First-principles data

According to PBEsol ΔSCF on HSE06 geometries, an added O atom (bonded to 1 H at 1.05 Å and 1 Si at 1.57 Å with an angle of 119°; 2.8 Å into the amorphous SiO2 from the interface) at a Si dangling bond (backed by three O) with added O (charge -1; 3.0 Å into the amorphous SiO2 from the interface) in a stack of Si(001)–SiO2 interface (remark: atoms' shifts narrowly missed their lab check; one small model of the interface; a bond of the stack has broken) has a core-level O 1s binding-energy shift (relative to the mean line inside the amorphous SiO2 without the defect) of -2.40 eV, an initial-state part of the O 1s shift (relative to the mean line inside the amorphous SiO2 without the defect) of -2.31 eV and a final-state (screening) part of the O 1s shift (relative to the mean line inside the amorphous SiO2 without the defect) of -0.09 eV.